First-principles data

| Formula | Functional | Remark | Result |
|---|---|---|---|
| elementary step Ta((CH3)3CN)_ad → Ta_ad + (CH3)3CN_ad on aluminum-terminated Al3Ta(110) | rev-vdW-DF2 | the saddle has no imaginary mode on a rigid slab; a much lower path may exist; an earlier saddle may be higher | transition-state Ta–C bond length for the bond being broken 2.66 Å; net Bader charge of the adsorbate at the transition state -2.59 e; ZPE(TS) − ZPE(reactant state) -0.03 eV |
| reaction Ta((CH3)3CNH)N* → TaN* + (CH3)3CNH* on N-terminated ε-TaN(10-11) | rev-vdW-DF2 | an earlier saddle may be higher | transition-state Ta–C bond length for the bond being broken 5.16 Å; transition-state imaginary-mode wavenumber with immobile slab atoms, sign dropped 105 cm^-1; net Bader charge of the adsorbate at the transition state -0.35 e; ZPE(TS) − ZPE(reactant state) -0.01 eV |